Calculated properties

| Crystal | Case | Functional | Remark | Result |
|---|---|---|---|---|
| a free-standing (001) film of 6 cation layers cut from polar orthorhombic (Pca21) Hf0.5Zr0.5O2 | polar axis c, Hf and Zr in alternate planes, with 1 × (F⁻ added on the positive face and O replaced by F on the negative face) per 26 Å² cell | r²SCAN+rVV10 | not checked against measurements; rough, as the bare film leaves this phase | energy change relative to the clean slab per surface charge pair added, with HF uptake and H2O release (negative if favourable) -2.122 eV |
| unsupported (101) thin film of polar orthorhombic HfO2 (space group Pmn21) with a thickness of 6 metal-atom layers | indexed on a 3.4 × 5.1 × 3.8 Å cell, with 1 × (OH⁻ added on the positive face and H⁺ added on the negative face) per 26 Å² cell, faces named by its polarization as cut | HSE06 on r²SCAN+rVV10 geometries | not checked against measurements; the film left that phase as it relaxed, and what it became depends on the search; rough, as the bare film leaves this phase | H2O uptake energy of the bare film, normalised to the number of charge pairs placed on its faces (negative if favourable) 0.509 eV |